Simulation summary

| Compound | Space group | System | Functional | Remark | a$_{iso}$(⁷³Ge) [MHz] | b(⁷³Ge) (hyperfine tensor with A∥ = a + 2b) [MHz] |
|---|---|---|---|---|---|---|
| alpha-Ge | - | gallium–sulfur defect pair (Ga$_{Ge}$–S$_{Ge}$), at the measured lattice, charge 0, spin 1/2, about C3v symmetry, nucleus: Ge with 4 Ge at 2.45 to 2.46 Å, 2.45 Å from the atom with the most spin, mean of 6 alike | r2SCAN on HSE06 geometries | the cell is far too small for this state; sensitive to the k-mesh; the isotropic part lacks core polarization | -7.91 | -0.45 |
| hexagonal GeO$_{2}$ | - | aluminum–fluorine defect pair (Al$_{Ge}$–F$_{O}$), charge -1, spin 1/2, about C1 symmetry, nucleus: Ge with 3 O at 1.79 Å, with the most spin | hybrid DFT (HSE06) | this charge is never the stable one; the isotropic part lacks core polarization | -862 | -17.1 |
| monoclinic ZrO$_{2}$ | P2$_{1}$/c | germanium–germanium defect pair (Ge$_{Zr}$–Ge$_{Zr}$), charge -1, spin 1/2, about C1 symmetry, nucleus: Ge with 5 O at 1.85 to 1.97 Å, part of the defect, 4.15 Å from the atom with the most spin | hybrid DFT (HSE06) | this charge is never the stable one; the isotropic part lacks core polarization | -2.66 | -0.07 |
| wurtzite AlN | - | germanium–zinc defect pair (Ge$_{Al}$–Zn$_{Al}$), charge -1, spin 1/2, about C1 symmetry, nucleus: Ge with 4 N at 1.90 to 2.00 Å, part of the defect and with the most spin | PBEsol on HSE06 geometries | this charge is never the stable one; the isotropic part lacks core polarization | -471 | -5.98 |